First-principles data

Crystal  System  Theory  Remark  Energy of the transition state relative to the neutral dangling bond alone, H2 in the gas and an electron at the conduction edge of Ge [eV]  Energy of the final state relative to the neutral dangling bond alone, H2 in the gas and an electron at the conduction edge of Ge [eV]
dangling bond on a germanium atom with two Ge and one O nearest neighbors, in the vicinity of the Al₂O₃/Ge(001) interface  0.9 Å into the Ge from interface 1, the upper (001) face of Ge against Al2O3, total charge -1, reaction: Ge-H + H in a bond of the channel → bare Ge + H2  HISS  one path at one site in one model; not checked against measurements  1.13  -0.54